* gas-phase reaction GaEt → Ga + Et: PBE0-D3(BJ) Ga-C distance to the leaving ligand in the reactant 2.038 Å, total Wiberg-Mayer bond order to the leaving ligand 0.89, relaxed force constant of the bond that breaks 165 N/m, Bader charge on the leaving ligand in the reactant -0.50 e, electronic dissociation energy to unrelaxed fragments 274 kJ/mol